DFT results

RPBE//r2SCAN+rVV10 gives hydroxylated monoclinic HfO2(001), with 7.6 bridging OH per nm², after replacing 7.6 OH per nm² by Cl (1.05 nm² cell) an E_vac(modified) − E_vac(unmodified), each relative to the potential deep in the slab of 0.92 eV. rev-vdW-DF2//r2SCAN+rVV10 gives Si(111), with one H on each top Si atom, after adsorbing 5.2 HF per nm² (1.15 nm² cell) (remark: a rebuilt layer, which a real surface needn't reach; r2SCAN+rVV10 missed its lab check on level shifts) an E_vac(modified) − E_vac(unmodified), each relative to the potential deep in the slab of 0.79 eV.